## 4H-silicon carbide, C-on-Si antisite paired with a vanadium-for-Si substitution, 4H polytype, charge +1, Cs symmetry, atom: the defect's C, with 4 C as neighbours
r2SCAN results
remark: the defect has a further local mode, which wasn't calculated
on-site force constant along the stiffest axis (all other atoms fixed): 21.2 eV/Å²
on-site force constant along the intermediate principal axis (all other atoms fixed): 20.7 eV/Å²
on-site force constant along the softest direction (all other atoms fixed): 20.2 eV/Å²